Computed values

When Bi1 F4 Tl1 in P2$_1$/m is calculated with r2SCAN, the mass per unit volume is 8.46 g/cm3, the E$_{compound}$ − E$_{competing}$ phases is 11 meV per atom and the E$_{coh}$ is 3.70 eV/atom.
We ran r2SCAN on K3Te7 in C2/m and found that its volume per atom is 40 Å3/atom.
When Au3 Sc2 Zn1 in C2/m (non-spin-polarized) is calculated with r2SCAN, the mass per unit volume is 11.27 g/cm3, the E$_{coh}$ is 4.03 eV/atom and the electronic DOS g(E$_F$) is 0.486 per eV per atom.
When Au1 In2 Yb1 in Cmcm is calculated with PBE, the magnetic moment per atom is 0.0 Bohr magnetons per atom.
When Mg1 Pd3 Si1 Sr1 in P$\bar{6}$m2 is calculated with r2SCAN, the volume per atom is 19 Å3/atom.
When ramsdellite manganese dioxide in Pnma is calculated with PBE, the mass per unit volume is 4.72 g/cm3 and the E$_{coh}$ is 5.07 eV/atom. In experiments on it, the density is 4.83 g/cm³ (ramsdellite, measured specific gravity). In experiments on MnO2 (tetragonal, P42/mnm), the cohesive energy is 4.4716 eV per atom (0 K).
When Br12 Cs2 Sn5 in Cmmm is calculated with r2SCAN+rVV10, the volume per atom is 37 Å3/atom.
We ran r2SCAN on C4 Cr1 Ti3 in Pm$\bar{3}$m and found that its mass per unit volume is 5.15 g/cm3, its E$_{coh}$ is 6.66 eV/atom and its electronic DOS g(E$_F$) is 0.732 per eV per atom.